{"formula": "In1 N1 Sc2", "sg": "P63/mmc", "xc": "DFT (r2SCAN)", "bulk modulus K [GPa]": 109}
{"formula": "Ge2 Ni1 Th2 Zn1(102) slab", "sg": "Pmm2", "xc": "DFT (r2SCAN)", "surface formation energy [J m-2]": 1.28}
{"formula": "MnCo2Ga4", "sg": "P4/mmm", "case": "(312) surface", "xc": "DFT (r2SCAN)", "surface formation energy [J m-2]": 1.56}
{"formula": "Ba1 O3 Sc1(211) slab", "sg": "Pm-3m", "xc": "DFT (r2SCAN)", "surface formation energy [J m-2]": 0.80}